DFT results

Formula; Symmetry; Case; Theory; Remark; Result
ReFe2Ni; P4/mmm; at 2.5 GPa; MACE-MPA-0 (machine-learned potential); doubtful: it relaxed to a cell whose proportions differ from the given one's by over 8%; average volume per atom 12 Å^3/atom
InGa₂Al₃As₄Sb₂; Cm; ε_[100] = +1.5%, uniaxial; HSE06; -; computed lowest direct bandgap 0.774 eV
Al₂PSb; R3m; ε_[0001] = +0.75%, uniaxial; optB88-vdW; -; "total energy per atom referenced to zero strain 0.506 meV/atom; uniaxial stress (tension positive) 0.872 GPa"
ZnLuNO; Pmma; -; PBEsol; -; enthalpy of formation -1.7 eV per atom